According to rev-vdW-DF2, Ti(CH₂)(CH₃) on the silicon-terminated (021) surface of C49-phase TiSi₂ (lattice parameters a < c < b) has a nearest-neighbour Ti_ads–Si_surf distance of 2.44 Å, a minimum Ti-Ti bond length between adsorbate and surface of 3.09 Å, a nearest-neighbour C_ads–Si_surf distance of 1.88 Å, a nearest-neighbour C_ads–Ti_surf distance of 2.40 Å, a longest Ti-C bond length in the adsorbate of 2.13 Å and a longest C-H bond length in the adsorbate of 1.16 Å.